rMS-RPBEl run on AlGaSi2O6 (P31m) finished: formation energy from the elements = -2.30 eV per atom
HSE run on SrPt2ZnMg (I-4m2) (remark: doubtful: it includes the strain energy of another functional's geometry) finished: formation energy from the elements = -0.81 eV per atom
r²SCAN run on CsLuSSe (R3m) finished: formation energy from the elements = -2.01 eV per atom
PET-OMat-S (machine-learned potential) run on MgYPd2 (P4/mmm) finished: formation energy from the elements = -0.79 eV per atom
r2SCAN-L run on CaZnAl2 (R-3m) finished: formation energy from the elements = -0.20 eV per atom
HSE run on Au2ZnGeTe4 (I-4) finished: formation energy from the elements = -0.21 eV per atom
AM05 run on Pt4Pd6LiZn (I4/mmm) (remark: doubtful: it includes the strain energy of another functional's geometry) finished: formation energy from the elements = -0.18 eV per atom
GGA-PBEsol run on InGa5PBi5 (P3m1) finished: formation energy from the elements = 0.07 eV per atom
PET-OMat-S (machine-learned potential) run on Cu3InSb2 (I4/mmm) finished: formation energy from the elements = 0.15 eV per atom
GGA-PBEsol run on MgYAuGa (F-43m) finished: formation energy from the elements = -0.66 eV per atom
optB88-vdW run on Hf4SbAs3Bi4 (I4mm) finished: formation energy from the elements = -0.12 eV per atom
GGA-PBEsol run on Ir6SnPb5 (R32) finished: formation energy from the elements = 0.22 eV per atom